Calculated properties

At the level of a mean-field microkinetic model on rev-vdW-DF2 (worse than guessing on published processes), thermal ALD of Ir on Ir(211) from Ir(C2H4)2(acac), then HCOOH (doses: 10 Pa for 2 s then 100 Pa for 10 s, with 5 s purges, acac: acetylacetonate) (remark: this model missed its lab check; every site acts as a step edge in the model; the model has no sink for the precursor's carbon, so any that stays limits growth; self-limited growth) shows a net Ir loading per cycle at T = 400 °C of 1.9 atoms/nm².